Si(100)(2×1) with H–Si–Si–H dimers after replacement of H by Cl to a coverage of 0.8 × 10¹⁴ atoms/cm², recoil ejection of SiCl from the surface, SiCl with 3 Si-Si bonds to the surface given a translational kick straight out along the normal, its Si starting 1.94 Å under the highest atom, in a 1.18 nm² cell at 0 K; PBEsol on r2SCAN geometries (remark: the same calculation in r2SCAN missed its lab check on differences between elements' cohesive energies); energy to remove a neutral SiCl fragment to infinity without any relaxation: 6.42 eV